When trigonal TaNbC [No. 156] (1 + 1 superlattice) is calculated with PBEsol, the calculated VBM–CBM gap is 0.00 eV. Experimentally, HgS (red HgS, P3121) has a band gap of 2.1 eV. When wurtzite HgS [P63mc] is calculated with HSEsol, the calculated VBM–CBM gap is 0.40 eV. When unstrained BaSe (NaCl type, Fm-3m) is measured, the band gap is 3.42 eV (single crystal, 2 K, indirect, X conduction band to Γ valence band). We ran HSE06@PBE on rock-salt BaSe (+2% biaxial strain in the (001) plane, other dimensions held) and found that its calculated VBM–CBM gap is 2.75 eV. Experimentally, unstrained ZnSe (F-43m) has a band gap of 2.6 eV (300 K). When cubic ZnSe (+1% uniaxial strain along [001]) is calculated with HSE06@PBE, the calculated VBM–CBM gap is 2.34 eV.